First-principles data

SnAuCu (space group I4/mmm, tetragonal)
functional: MS0
N(E) within ~0.2 eV of EF: 0.273 states/eV per atom

Fe7Ga (space group I4/mmm), +3% biaxial strain in the (110) plane
functional: r2SCAN
N(E) within ~0.2 eV of EF: 0.518 states/eV per atom
spin polarization around the Fermi energy: -37.68 %
largest atomic spin magnetic moment: 2.771 μ_B
total energy per atom referenced to zero strain: 8.092 meV per atom
average of the two in-plane principal stresses (tension taken as positive): 3.967 GPa

Si₅C (space group P3m1, trigonal)
functional: vdW-DF2
N(E) within ~0.2 eV of EF: 0.041 states/eV per atom

ZnNi2In (space group P63/mmc)
functional: HSE06
N(E) within ~0.2 eV of EF: 0.391 states/eV per atom